| compound | symmetry | system | theory | result |
|---|---|---|---|---|
| AlB₄N₅ | I4̄ | ε = +3% along [001], all other strain components zero | DD-r2SCANH | calculated lowest direct bandgap 6.537 eV |
| cyclododecasulfur (S) | - | - | rev-vdW-DF2 | electron effective mass m* 0.60 mₑ |